Calculated properties

K2MnF6 (P-3m1) was studied in r²SCAN, where its magnetic moment per atom equals 0.00 μ_B/atom.
TbH2Br (R-3m) was studied in r2SCAN+rVV10, where its formation energy from the elements equals -1.28 eV/atom.
hauerite (MnS2) (Pa-3) was studied in r²SCAN, where its theoretical direct gap E_g^dir equals 1.29 eV.
CsCu3TiS4 (C2221) was studied in HSE06, where its theoretical energy band gap equals 2.48 eV.
Within r2SCAN+rVV10, PtICl (R-3m) is found to have a theoretical energy band gap of 1.28 eV.
Within r2SCAN+rVV10, LuInTe2 (R-3m) is found to have a crystallographic density D_x of 6.98 g/cm^3, an E_hull (compound itself excluded from the hull) of 24 meV per atom and an E_coh per atom of 4.09 eV/atom.
PClF2 (P2_1/c) was studied in r2SCAN+D4, where its theoretical direct gap E_g^dir equals 5.30 eV.
Fe3Se5S (P2/m) was studied in r²SCAN, where its theoretical direct gap E_g^dir equals 1.02 eV.